Computed values

When Sn-site Sb in MgCo2Sn intermetallic [P4/mmm, No. 123] (substituted fraction x = 1/8) is calculated with vdW-DF3-opt1 (remark: doubtful: it includes the strain energy of another functional's geometry), the substitution energy is 0.07 eV.

When Bi-site Se (12-fold site) in Ba5Bi2O2 (barium bismuth oxide) [P4/mmm, No. 123] (substituted fraction x = 1/8) is calculated with DFT-r2SCAN, the substitution energy is -0.74 eV.